Computed values

Task: estimate the DFT (r2SCAN) result for ZnMg2O3 (space group Imm2).
Answer: calculated density 3.79 g cm⁻³ and cohesive energy 4.67 eV atom⁻¹

Q: What does DFT (r2SCAN) give for AlCoMn2 (space group F-43m)?
A: The calculated density is 6.54 g cm⁻³, the energy above the convex hull of competing phases is 29 meV per atom, the cohesive energy is 3.98 eV atom⁻¹ and the DOS at EF is 0.22 per eV per atom.

Q: What does DFT (r2SCAN) give for PdLa2SiO6 (space group C2/m)?
A: The calculated density is 6.19 g cm⁻³, the energy above the convex hull of competing phases is 100 meV per atom and the cohesive energy is 6.27 eV atom⁻¹.

Q: What does DFT (r2SCAN) give for HfY2CaSe6 (space group R-3m)?
A: The calculated density is 5.10 g cm⁻³, the energy above the convex hull of competing phases is 102 meV per atom and the cohesive energy is 5.11 eV atom⁻¹.

Task: estimate the DFT (r2SCAN) result for Sc4Mn2CH (space group Fd-3m) (non-spin-polarized).
Answer: calculated density 4.30 g cm⁻³, cohesive energy 3.92 eV atom⁻¹ and DOS at EF 1.14 per eV per atom

Task: estimate the DFT (r2SCAN) result for Sn6Rh2Ge (space group P-3m1).
Answer: calculated density 7.47 g cm⁻³ and energy above the convex hull of competing phases 22 meV per atom

Q: What does r²SCAN+U give for CuF (copper(I) fluoride) (space group Cmcm)?
A: The calculated density is 5.64 g cm⁻³.

Task: estimate the DFT (r2SCAN) result for AuPt2Pd (space group P4/mmm).
Answer: calculated density 18.31 g cm⁻³, energy above the convex hull of competing phases 81 meV per atom, cohesive energy 4.69 eV atom⁻¹ and DOS at EF 1.20 per eV per atom

Q: What does DFT (r2SCAN) give for InTiSrSi2 (space group P4/mbm)?
A: The calculated density is 4.95 g cm⁻³, the energy above the convex hull of competing phases is 271 meV per atom, the cohesive energy is 4.00 eV atom⁻¹ and the DOS at EF is 0.46 per eV per atom.

Q: What does DFT (r2SCAN) give for AuAlSi2 (space group C2/m)?
A: The calculated density is 6.22 g cm⁻³, the energy above the convex hull of competing phases is 47 meV per atom, the cohesive energy is 4.24 eV atom⁻¹ and the DOS at EF is 0.13 per eV per atom.

Q: What does DFT (r2SCAN) give for AlNbZr (space group P2/m)?
A: The calculated density is 6.28 g cm⁻³, the energy above the convex hull of competing phases is 47 meV per atom, the cohesive energy is 5.58 eV atom⁻¹ and the DOS at EF is 0.93 per eV per atom.

Q: What does r²SCAN+rVV10 give for BiS2 (space group Cmc21)?
A: The calculated density is 6.31 g cm⁻³, the energy above the convex hull of competing phases is 22 meV per atom and the cohesive energy is 3.26 eV atom⁻¹.

Task: estimate the DFT (r2SCAN) result for AgZrO3 (space group P-1).
Answer: calculated density 6.34 g cm⁻³, energy above the convex hull of competing phases 56 meV per atom, cohesive energy 5.67 eV atom⁻¹ and DOS at EF 0.15 per eV per atom

Task: estimate the DFT (r2SCAN) result for Nd2Tb4O10 (space group C2/m).
Answer: calculated density 8.07 g cm⁻³ and energy above the convex hull of competing phases 77 meV per atom

Q: What does DFT (r2SCAN) give for Ti5Fe2GeC5 (space group P4/mmm)?
A: The calculated density is 5.72 g cm⁻³, the cohesive energy is 6.47 eV atom⁻¹ and the DOS at EF is 0.156 per eV per atom.

Q: What does r²SCAN+rVV10 give for ZnAgBSe3 (space group I2_12_12_1)?
A: The calculated density is 5.80 g cm⁻³, the energy above the convex hull of competing phases is 42 meV per atom and the cohesive energy is 3.56 eV atom⁻¹.

Q: What does r²SCAN+rVV10 give for ScNiAg3Bi3 (space group P3m1) (no spin)?
A: The calculated density is 9.70 g cm⁻³, the cohesive energy is 3.39 eV atom⁻¹ and the DOS at EF is 0.453 per eV per atom.

Q: What does DFT (r2SCAN) give for MnFeGa2 (space group P-1)?
A: The calculated density is 7.29 g cm⁻³, the energy above the convex hull of competing phases is 68 meV per atom, the cohesive energy is 3.51 eV atom⁻¹ and the DOS at EF is 0.40 per eV per atom.

Task: estimate the r²SCAN+U result for MnBa2F7 (space group C2/c).
Answer: calculated density 4.86 g cm⁻³ and energy above the convex hull of competing phases 41 meV per atom

Q: What does r²SCAN+U give for VNb2O5 (space group P2_1)?
A: The calculated density is 5.67 g cm⁻³ and the energy above the convex hull of competing phases is 17 meV per atom.

Q: What does DFT (r2SCAN) give for Sn5Co2La4 (space group C2/m)?
A: The calculated density is 7.13 g cm⁻³, the energy above the convex hull of competing phases is 52 meV per atom, the cohesive energy is 4.43 eV atom⁻¹ and the DOS at EF is 0.34 per eV per atom.

Q: What does DFT (r2SCAN) give for Pd5CoSi3 (space group Amm2)?
A: The calculated density is 8.99 g cm⁻³, the cohesive energy is 4.90 eV atom⁻¹ and the DOS at EF is 0.134 per eV per atom.

Q: What does DFT (r2SCAN) give for ZnSr4O5 (space group Pnma)?
A: The calculated density is 5.06 g cm⁻³, the energy above the convex hull of competing phases is 42 meV per atom and the cohesive energy is 4.96 eV atom⁻¹.

Q: What does DFT (r2SCAN) give for Nb2TaZr6C2N7 (space group R-3m)?
A: The calculated density is 8.17 g cm⁻³, the cohesive energy is 7.34 eV atom⁻¹ and the DOS at EF is 0.207 per eV per atom.

Q: What does r²SCAN+rVV10 give for TiGe2N4 (space group R-3)?
A: The calculated density is 4.60 g cm⁻³, the energy above the convex hull of competing phases is 104 meV per atom and the cohesive energy is 5.24 eV atom⁻¹.

Q: What does DFT (r2SCAN) give for MnB3 (space group P-6m2)?
A: The calculated density is 4.95 g cm⁻³, the energy above the convex hull of competing phases is 104 meV per atom, the cohesive energy is 5.62 eV atom⁻¹ and the DOS at EF is 0.15 per eV per atom.

Q: What does DFT (r2SCAN) give for GaPdAg3O4 (space group P2_1/m) (non-spin-polarized)?
A: The calculated density is 7.98 g cm⁻³, the cohesive energy is 3.79 eV atom⁻¹ and the DOS at EF is 0.055 per eV per atom.

Q: What does DFT (r2SCAN) give for SnMg2Ba (space group Cmcm)?
A: The calculated density is 4.09 g cm⁻³, the energy above the convex hull of competing phases is 80 meV per atom, the cohesive energy is 2.62 eV atom⁻¹ and the DOS at EF is 0.54 per eV per atom.

Task: estimate the DFT (r2SCAN) result for Y5C3P (space group Cm).
Answer: calculated density 4.35 g cm⁻³, energy above the convex hull of competing phases 123 meV per atom, cohesive energy 5.84 eV atom⁻¹ and DOS at EF 0.44 per eV per atom

Q: What does r²SCAN+rVV10 give for Sb3Te7 (space group C2/m)?
A: The calculated density is 6.42 g cm⁻³, the energy above the convex hull of competing phases is 51 meV per atom, the cohesive energy is 2.64 eV atom⁻¹ and the DOS at EF is 0.08 per eV per atom.

Q: What does DFT (r2SCAN) give for Sr2ZnO2(SeO4) (space group P21)?
A: The calculated density is 4.53 g cm⁻³, the energy above the convex hull of competing phases is 34 meV per atom and the cohesive energy is 4.47 eV atom⁻¹.

Task: estimate the r²SCAN+rVV10 result for PtHf2S5 (space group C2/m).
Answer: calculated density 6.93 g cm⁻³ and cohesive energy 5.81 eV atom⁻¹